Calculated properties

TlBiSeTe [R3m], -3% biaxial strain in the (0001) plane, other dimensions held
functional: DFT-PBE
calculated band gap: 0.00 eV

Hf₂ZrNbN₄ [Cmmm], -4.5% uniaxial strain along [001]
functional: DFT (r2SCAN)
volume: 11.3 Å³/atom

Fe₅Pd₂PtNi₂ [P4mm]
functional: PET-OMat-S (machine-learned potential)
elastic constant C44: 125.0 GPa
Poisson's ratio (Hill average): 0.233
longitudinal speed of sound in a polycrystal: 5.106 km/s
transverse speed of sound in a polycrystal: 3.014 km/s
elastic Debye temperature: 427.7 K

CdAg₂Sn [Fm3̄m]
functional: DFT-PBEsol
energy of formation: 0.04 eV/atom